DFT results

crystal	space group	system	functional	remark	result
TiN(001)/m-ZrO₂(010)/TiN(001) (+5.5 O/nm²)	-	Ti atom (bonded to 5 N at 1.96 to 2.19 Å and 1 Cl at 2.49 Å; bonded to the added Cl; 2.4 Å into the electrode from the electrode's outer plane) at Cl on N's site (in the electrode's outer plane) in a stack	PBEsol ΔSCF on r²SCAN geometries	atoms' shifts narrowly missed their lab check; one small model of the interface	Ti 2p core-level shift relative to the same atom in the defect-free structure -0.22 eV; initial-state component of the Ti 2p CLS vs. the same atom in the defect-free cell -0.22 eV; Ti 2p chemical shift due to final-state effects, relative to the same atom in the defect-free system 0.00 eV
bixbyite-structure Y₂O₃(111) fluorinated to 3.1 F per nm²	-	reaction Y* + 3 F* + 2 Si(CH3)3(OCH3)(g) → Y vacancy + YF(OCH3)2(g) + 2 SiF(CH3)3(g) at a top Y atom (originally bonded to 3 O and 3 F), surface area of 1.94 nm² per cell	r²SCAN+rVV10	this method missed its lab check on which materials etch	energy of the overall reaction per atom removed 8.80 eV
single Os adatom on the Fe(100) surface	-	-	RPBE	-	ΔE for adatom–surface atom exchange -0.447 eV
an O vacancy near the interface of orthorhombic HfO2(100) on amorphous Al2O3	-	5.1 Å into the amorphous Al2O3 from interface 2, at a site bonded to 3 Al	r²SCAN	one site in one model; shallow levels aren't counted; a lower structure may be missing	preferred charge state with E_F at the top of the valence band of orthorhombic HfO₂ 2 e; stable charge state with the Fermi level at the CBM of orthorhombic HfO₂ 0.00 e
amorphous In-Zn mixed oxide with a molar In-to-Zn ratio of 2:1	-	In atom (bonded to 6 O; 2.71 Å from the defect) at interstitial H (charge +1; as a hydroxyl; nearest metals In at 2.7 Å, In at 2.8 Å, Zn at 2.8 Å, In at 2.9 Å and In at 3.1 Å)	r²SCAN	not checked against measurements; a learned potential made the glass; without the cell's charged background, about 0.2 eV higher per unit of positive charge; with the core hole its sign may differ	initial-state In 1s core-level shift (CLS) from the mean In binding energy in the defect-free film 0.16 eV; initial-state indium 1s core-electron binding energy minus that of the same atom without the defect 0.07 eV
SiO₂	P4₂/mnm	mode I cleavage on (001), rutile-type, stepped cut in a 5.92 × 5.92 Å cell	r²SCAN+rVV10 on r²SCAN geometries	not checked against measurements; may depend on the slab's thickness	ideal work of separation to form two relaxed surfaces in the most favorable configuration found with r2SCAN 5.02 J/m2
the gas-phase dissociation Hf(NMe2)3(SMe)⁻ → Hf(NMe2)3⁻ + SMe	-	-	ωB97M-V//ωB97X-D3(BJ)	not checked against measurements; the ion is at best metastable	reaction energy for dissociation at 0 K 3.64 eV
cubic CeO₂	-	Mn dopant on a Ce site	DD-RSH-CAM	-	r_min(Mn–O), charge state q = +2 1.73 Å; Mn dopant offset from the lattice site at q = +2 0.62 Å; r_min(Mn–O), charge state q = 0 1.90 Å; Mn dopant offset from the lattice site at q = 0 0.78 Å; r_min(Mn–O), charge state q = -1 1.89 Å; Mn dopant offset from the lattice site at q = -1 0.92 Å